DFT results

LDA on r²SCAN+rVV10 geometries run on a free-standing (-111) film of 6 cation layers cut from monoclinic (P21/c) HfO2, bare, doped with 2 Nd for Hf and 1 O vacancy per 44 Å² cell, dopants in the second cation layer (remark: not checked against measurements; includes a move of the O vacancy to the surface) finished: solution energy of Nd taking up hexagonal Nd2O3 and giving off monoclinic HfO2 = 0.306 eV per Nd, Δ(E_vac,near − E_vac,far) on doping (faces near to and far from the dopants) = -0.12 eV
PBEsol on r²SCAN+rVV10 geometries run on a free-standing (-111) film of 6 cation layers cut from monoclinic (P21/c) Hf0.5Zr0.5O2, Hf and Zr in alternate planes, bare, doped with 2 Nd for Hf and 1 O vacancy per 44 Å² cell, dopants in the middle layers (remark: not checked against measurements) finished: solution energy of Nd taking up hexagonal Nd2O3 and giving off monoclinic HfO2 = 0.781 eV per Nd, unsigned change in vacuum-level step relative to the undoped film = 0.32 eV